First-principles data

When holes in LiYW2O8 (P2/c) is calculated with HSE06 + SOC, the Seebeck coefficient at 600 K (doping 1e+18 per cm³) is 763 μV/K, the Seebeck coefficient at 600 K (doping 1e+19 per cm³) is 565 μV/K, the Seebeck coefficient at 600 K (doping 1e+20 per cm³) is 368 μV/K and the Seebeck coefficient at 600 K (doping 1e+21 per cm³) is 181 μV/K.